Computed values

Within DFT-PBEsol, Sc4InAl in P-6m2 is found to have an electronic density of states near the Fermi level (within about 0.2 eV) of 1.363 states/eV per atom. Within BEEF-vdW, Mo2CrSi in No. 40 is found to have a ΔEf of -0.27 eV per atom. Within DFT-r2SCAN, K3InNb2O8 in P-3m1 (remark: without LO-TO splitting) is found to have an ω_max(Γ) of 900 1/cm. In2SSeTe in No. 8 was studied in DFT-PBEsol (remark: doubtful: the gap is so narrow that the bands may be inverted), where its reciprocal of the direction-averaged inverse hole effective mass equals 0.619 m0.